Calculations on Ga(In) in Ni3InBi in P-6m2, no. 187 (1 of 6 replaced) with TPSS yield a D(E) averaged from about 0.4 eV below to about 0.4 eV above EF of 0.677 states/eV per atom.